Simulation summary

compound	space group	functional	result
tetragonal Cs3BiBr6	P42/m	r²SCAN+rVV10	Bi–Br nearest-neighbor distance 2.85 Å; Cs–Br nearest-neighbor distance 3.56 Å
monoclinic Sc3Mg7	C2/m	r²SCAN	average Bader volume of Sc 19.0 Å3; average Bader volume of Mg 24.5 Å3